DFT results

r²SCAN predicts that L12 TiPt3 (space group Pm-3m) has an intraband plasma frequency Ωp of 2.6 eV, a Fermi velocity vF (rms) of 0.38 ×10⁶ m/s, a spin-summed Fermi-level DOS of 0.26 per eV per atom, an electron-phonon coupling parameter λep of 0.10, a λtr of 0.09 and a phonon energy ħω where cumulative λtr(ω) reaches λtr/2 of 14 meV.
r²SCAN gives monoclinic Ba₃CuPtO₆ (space group C2/c) (T/K = 600) a frequency ω at which the normalized cumulative κL reaches 50% of 53 cm⁻¹ and a frequency ω at which the normalized cumulative κL reaches 90% of 163 cm⁻¹.